DFT results

## VHfF7 (space group P21)
r²SCAN results
net magnetization: 0.2 μB per atom

## C15 HfCo2 (space group Fd-3m, #227), +1% [001] uniaxial strain
PBE results
remark: doubtful
net magnetization: 0.4 μB per atom

## Gadox (Gd2O2S), lattice parameters set to Nd2O2S values
PBEsol results
net magnetization: 2.8 μB per atom

## Sr2CeWS6 (strontium cerium tungsten sulfide) (space group P4/mmm, #123), at 2 gigapascals
PBE results
remark: doubtful
net magnetization: 0.0 μB per atom